Compound, Symmetry, Case, experimental value, Theory, Remark, Result
cubic PdAg (211) surface, "Pm-3m, no. 221", -, -, r2SCAN, -, work function 4.84 eV
monoclinic SnO(SO4), "C2/c, no. 15", -, -, HSE06, without LO-TO splitting, highest zone-center phonon frequency 1186 cm-1
trigonal MgZrN2, "P3m1, no. 156", -, -, HSE06, -, computed least direct gap 4.18 eV; computed band gap with spin-orbit coupling 3.32 eV; density 4.73 g/cm³; energy above competing phases 97 meV/atom
orthorhombic LaAsTe, "Pnma, no. 62", -, -, r2SCAN, -, electron-phonon coupling λ with 0.1 electrons per atom in r2SCAN 0.34; logarithmic mean energy of the phonons that couple with 0.1 electrons per atom in r2SCAN 10.3 meV; superconducting temperature by anisotropic theory with 0.1 electrons per atom in r2SCAN 0.3 K; superconducting temperature with 0.1 electrons per atom in r2SCAN 0.2 K
antiperovskite La3PbC, -, -, -, r2SCAN, -, density 7.35 g/cm³; energy above competing phases -31 meV/atom; cohesive energy 5.03 eV/atom; states at Fermi level 0.49 per eV per atom
ScPd6In8, R-3, -, -, r2SCAN, -, plasma energy in r2SCAN 4.10 eV; phonon-limited resistivity at 77 K by Ziman's formula in r2SCAN 3.19 μΩ cm; Drude lifetime of the electrons at 300 K in r2SCAN 17.7 fs; rise of the phonon-limited resistivity with temperature at 300 K in r2SCAN 0.348 % per K; ratio of the highest to the lowest resistivity by direction in r2SCAN 1.00; phonon-limited resistivity at 300 K along the best direction in r2SCAN 16.44 μΩ cm
grattarolaite (Fe3O3(PO4)), "R3m, no. 160", -, -, Boltzmann equation in r2SCAN+U, -, "share of the lattice thermal conductivity that is tunnelling between modes at 300 K by the Boltzmann equation in r2SCAN+U 9.23 %; mean width of the phonons, as a share of their frequency, in r2SCAN+U at 300 K 3.0 %"
monoclinic Cu2SiS3, "Cc, no. 9", -, -, "AMSET without the carriers' screening of phonons (r2SCAN's bands fitted to HSE06's, with spin-orbit coupling)", -, mobility of electrons at 600 K by AMSET 82 cm²/(V s); peak power factor with electrons at 600 K by AMSET 5.9 μW/(cm K²); Seebeck coefficient with 10¹⁹ electrons per cm³ at 600 K by AMSET -256 μV/K; peak figure of merit with electrons at 600 K for an assumed lattice 0.29; mobility of electrons at 600 K by AMSET along the second-best axis 67 cm²/(V s); rate at which polar phonons scatter electrons in the pure crystal at 600 K 39.3 per ps
Ti3C2N, Immm, -, -, r2SCAN, -, coherence length without defects in r2SCAN 1265 nm; London penetration depth without defects in r2SCAN 43 nm; product of λ and the phonons' mean square energy in r2SCAN 1125 meV²; logarithmic mean energy of the phonons that couple 45.8 meV
monoclinic Zn3Mo2O9, "P2_1/m, no. 11", -, -, r2SCAN, -, density 4.31 g/cm³; energy above competing phases 8 meV/atom; cohesive energy 4.87 eV/atom
o-Zr3N4, -, without spin polarization, Zr3N4 (phase not stated): density = 5.9 g/cm³, r2SCAN+rVV10, -, density 6.67 g/cm³; cohesive energy 7.12 eV/atom
wurtz-stannite Ag2HgGeS4 (010) surface, "Pmn2_1, no. 31", -, -, r2SCAN, -, surface energy 0.20 J/m2